Calculated properties

Compound & Symmetry & Case & measured & Theory & Result \\
\hline
orthorhombic LaTaO4 & - & gap: HSE06 & - & the Bethe-Salpeter equation (on r²SCAN's bands, from HSE06's gap) & first bright exciton energy (based on the HSE06 gap) 4.62 eV \\
LaAl4 & I4/mmm & (103) surface & - & r²SCAN & surface energy γ 0.85 J/m2 \\
Y2FeCrO6 & P21/c & neutral O vacancy, O-rich & - & r²SCAN & formation energy 5.29 eV \\
monoclinic NaLa2IrO6 & P21/c & neutral O-site vacancy (V_O), in the oxygen-rich limit & - & r²SCAN & formation energy 3.74 eV \\
tetragonal FeTaO4 & I41md & - & - & r²SCAN & compression modulus 220 GPa \\
monoclinic CuInW2O8 & C2/c & - & - & HSE & HSE06 conduction-band complexity factor 2.9; HSE06 electron effective mass along the lightest direction 1.13 m₀; HSE06 electron effective mass along the heaviest direction 7.69 m₀; HSE06 minimum direct CB1–CB2 splitting near the CBM 0.28 eV; assured n-type complexity factor calculated with the HSE06 hybrid functional 2.9; assured DOS mass m_d* for electrons from HSE06 4.05 m₀ \\
Ga4GeSb2Se & I-42m & - & - & r²SCAN & mass density 5.31 g/cm³; formation energy ΔE_cp relative to the most competing phases 27 meV/atom; energy of cohesion 3.12 eV/atom \\
pyrite-type ZnSe2 & - & - & - & the study of doping limits (r²SCAN, against HSE06's band edges) & n-type doping limit below the conduction band minimum 1.18 eV; lowest Fermi level attainable by p-type doping, referenced to the VBM -0.32 eV; larger of the n-type and p-type doping limits 1.18 eV \\
MnFe2B4 & Immm & - & - & r²SCAN & magnetic moment 0.00 μB per atom \\
rhombohedral Sb2Te2S & R-3m & - & - & HSE06+D3 & computed smallest valence-to-conduction band separation at the same k-point 0.14 eV; computed SOC-corrected band gap 0.26 eV; mass density 6.40 g/cm³; formation energy ΔE_cp relative to the most competing phases 3 meV/atom \\
monoclinic CuPdTe4 & P2/m & - & - & r²SCAN & compression modulus 62 GPa \\
orthorhombic ErFeIr (110) surface & Imma & - & - & r²SCAN & work function 3.65 eV \\
orthorhombic Rb2GeTeO6 & Imma & - & - & r²SCAN & magnetic moment 0.00 μB per atom \\
Mg2GeN2 & P42/mbc & - & - & GGA-PBEsol & elastic shear modulus 79 GPa; Young's modulus (Y) 191 GPa \\
NdFeO3 & Pnma & - & density 7.007 g/cm³ (perovskite, from unit-cell volume) & r²SCANh & mass density 6.97 g/cm³; formation energy ΔE_cp relative to the most competing phases -31 meV/atom \\
rhombohedral PdPt2Sb2 & R-3m & - & - & r²SCAN+rVV10 & mass density 12.49 g/cm³; formation energy ΔE_cp relative to the most competing phases 8 meV/atom; energy of cohesion 4.87 eV/atom; total DOS at the Fermi energy 0.35 per eV per atom \\
tetragonal Ni6InSi & P4/mmm & - & - & DFT-LDA & compression modulus 222 GPa \\
rhombohedral MnHf3S8 & R-3m & - & - & r²SCAN+rVV10 & exfoliation energy 18.5 meV/Å^2 \\
hexagonal Ti4GaN2 & P63/mmc & - & - & r²SCAN & volume per atom 12.7 Å3/atom \\
Ba7FeTi20O36 & Cm & - & - & r²SCAN+U & largest local moment 3.38 μB; μ_0M 0.00 T \\
trigonal Mg4CdTe5 (11-20) surface & P3m1 & - & - & the study of adsorption in HSE06 (starting from r²SCAN+rVV10's structures) & ΔE_ads(CO) at the HSE06 level -0.36 eV \\
stannite Ag2CdGeSe4 & - & - & - & r²SCAN & magnetic moment 0.00 μB per atom \\
monoclinic Nd2Rh4In3 (20-1) surface & C2/m & - & - & r²SCAN & surface energy γ 1.05 J/m2 \\
rocksalt CaO & Fm-3m & - & - & HSE06 with spin-orbit coupling where it matters, at 300 K & density of states effective mass for electrons m_de with the HSE06 hybrid functional 1.28 m₀ \\
monoclinic Cs4Fe2O5 & C2/c & - & - & r²SCAN+U & elastic shear modulus 14 GPa; Young's modulus (Y) 36 GPa \\
SrBi2O(BO3)2 & P63/m & - & - & r²SCAN & magnetic moment 0.00 μB per atom \\
triclinic AuIn3O6 & P-1 & - & - & r²SCAN & mass density 8.56 g/cm³; formation energy ΔE_cp relative to the most competing phases 31 meV/atom; energy of cohesion 4.14 eV/atom \\
LiTi5Te10 & P-1 & - & - & r²SCAN+rVV10 & compression modulus 31 GPa \\
Cu2CdSnSe3S & Cm & (010) surface & - & RPBE & E_ad of H using RPBE 0.40 eV \\
thiogallate-type CdAl2S4 & - & - & density 3.06 g/cm³ (thiogallate) & r²SCAN & mass density 3.07 g/cm³; formation energy ΔE_cp relative to the most competing phases -41 meV/atom; energy of cohesion 4.03 eV/atom \\
rhombohedral Pt9Ag17Hg (01-12) surface & R3m & - & - & r²SCAN & surface energy γ 1.28 J/m2 \\
monoclinic Sr2(O2)F2 & C2/m & - & - & r²SCAN & E_f -3.15 eV/atom \\